Relaxed structures from a DFT study of the aqueous equilibrium [VOF(H2O)4]⁺ ⇌ [VOF(OH)(H2O)3] + H⁺

They can include metastable forms and fragments. Learned potentials proposed many of the starting structures.

A dissolved species (1 F, 5 H, 4 O and 1 V atoms, doublet), relaxed in B3LYP-D4 in a continuum of water:
11
pbc="F F F"
V 0.199 -0.039 -0.18
F 0.44 -1.875 -0.339
O 1.753 -0.138 1.209
O -1.661 -0.415 -1.038
O -0.683 0.912 1.164
O 0.873 0.873 -1.314
H 2.585 -0.548 0.919
H 1.995 0.695 1.649
H -1.668 -0.976 -1.832
H -2.228 0.349 -1.236
H -1.604 1.163 0.997

A dissolved species (1 F, 7 H, 5 O and 1 V atoms, doublet), relaxed in B3LYP-D4 in a continuum of water:
14
pbc="F F F"
V 0.847 -0.099 0.08
F 0.324 -1.092 1.615
O 0.337 1.615 1.15
O 0.434 0.776 -1.556
O -1.655 -0.321 0.015
O 0.698 -1.876 -0.997
O 2.439 -0.015 0.226
H -2.118 0.486 -0.257
H 0.256 -1.817 -1.861
H -0.236 2.257 0.698
H 0.415 1.744 -1.527
H -1.943 -0.481 0.928
H -0.081 1.439 2.01
H 0.282 -2.617 -0.525

A dissolved species (1 F, 5 H, 4 O and 1 V atoms, doublet), relaxed in B3LYP-D4 in a continuum of water:
11
pbc="F F F"
V 0.344 0.136 0.06
F 0.879 -1.329 1.073
O 1.233 -0.875 -1.537
O -1.12 0.308 -1.091
O 1.294 1.425 0.127
O -0.945 0.511 1.645
H 1.575 -1.763 -1.337
H 0.694 -0.961 -2.342
H -1.912 0.744 -0.739
H -1.485 1.319 1.604
H -0.557 0.486 2.537

A dissolved species (1 F, 5 H, 4 O and 1 V atoms, doublet), relaxed in B3LYP-D4 in a continuum of water:
11
pbc="F F F"
V -0.204 0.267 0.123
F -1.225 -0.803 1.249
O 1.011 -0.272 -1.19
O -0.412 1.853 0.231
O -1.631 -0.209 -1.319
O 1.251 0.032 1.601
H 2.192 -0.005 1.361
H -2.56 -0.008 -1.114
H 1.095 -0.692 2.232
H -1.469 0.121 -2.219
H 1.951 -0.283 -0.955

A dissolved species with 12 outer waters (1 F, 29 H, 16 O and 1 V atoms, doublet), relaxed in B3LYP-D4 in a continuum of water:
47
pbc="F F F"
V 0.887 0.547 -1.233
F 1.006 -1.268 -1.781
O 1.786 -0.064 0.474
O -0.54 0.709 -2.71
O -0.388 1.324 -0.064
O 1.971 1.566 -1.817
H 2.481 -0.792 0.473
H 2.081 0.647 1.109
H -1.067 -0.113 -2.957
H -1.185 1.435 -2.541
H -1.137 1.744 -0.53
O -1.318 -0.446 1.716
H -1.012 0.217 1.035
H -2.274 -0.526 1.576
O -0.354 -2.634 0.24
H -0.661 -1.886 0.806
H 0.173 -2.208 -0.468
O -1.136 1.498 3.759
H -1.24 0.758 3.117
H -2.036 1.699 4.056
O 3.531 -2.042 0.542
H 3.596 -2.3 -0.407
H 2.963 -2.737 0.953
O -1.884 -1.436 -3.423
H -2.692 -1.221 -3.913
H -2.177 -2.018 -2.672
O 2.53 1.93 2.094
H 2.665 1.655 3.013
H 1.696 2.463 2.101
O 0.064 3.129 1.818
H -0.059 2.441 1.103
H -0.417 2.734 2.58
O -2.556 -3.081 -1.355
H -3.342 -2.791 -0.868
H -1.804 -2.966 -0.721
O -2.159 2.769 -1.788
H -1.924 3.528 -1.195
H -3.111 2.63 -1.671
O 1.724 -3.863 1.586
H 0.925 -3.457 1.168
H 1.591 -3.759 2.54
O -1.342 4.717 -0.03
H -0.901 4.252 0.72
H -2.051 5.238 0.375
O 3.38 -2.502 -2.193
H 3.233 -3.422 -2.458
H 2.485 -2.1 -2.158

A dissolved species with 12 outer waters (1 F, 31 H, 17 O and 1 V atoms, doublet), relaxed in B3LYP-D4 in a continuum of water:
50
pbc="F F F"
V 1.437 -1.019 -0.501
F 1.358 -1.618 1.371
O 2.426 0.705 0.041
O 0.903 -0.125 -2.135
O -0.343 0.219 0.392
O 0.008 -2.432 -0.941
O 2.728 -1.856 -0.946
H -0.771 0.819 -0.252
H -0.487 -2.259 -1.787
H 1.981 1.549 -0.241
H 1.571 0.483 -2.51
H -1.008 0.039 1.091
H 2.718 0.832 0.987
H -0.65 -2.775 -0.278
O -1.043 -1.597 -3.265
H -1.854 -1.124 -2.972
H -0.307 -0.959 -3.079
O -1.847 -3.362 0.76
H -1.97 -4.323 0.778
H -1.471 -3.102 1.646
O 1.524 5.234 0.624
H 0.8 5.383 1.253
H 1.55 6.041 0.087
O -0.705 -2.288 2.939
H 0.088 -2.024 2.417
H -1.288 -1.5 2.9
O -1.123 1.637 -1.875
H -1.949 1.125 -2.012
H -0.397 0.992 -2.093
O -3.729 -1.462 0.23
H -4.635 -1.785 0.351
H -3.143 -2.249 0.366
O 3.331 1.075 2.535
H 3.401 0.142 2.859
H 2.667 1.492 3.105
O 3.409 -1.607 3.039
H 3.098 -1.913 3.904
H 2.636 -1.711 2.433
O 1.25 2.957 -0.875
H 0.308 2.786 -1.058
H 1.297 3.79 -0.346
O -2.38 -0.179 2.25
H -3.032 -0.54 1.602
H -2.785 0.609 2.641
O -3.217 -0.204 -2.166
H -4.051 -0.082 -2.644
H -3.453 -0.659 -1.32
O 2.646 1.987 -3.062
H 2.311 2.363 -3.89
H 2.194 2.495 -2.351
